Bi2TeS2 [R3m], F replacing Te, in the growth that favours it most | r2SCAN+rVV10 with HSE06 band edges | formation energy with Fermi level in mid gap: 0.40 eV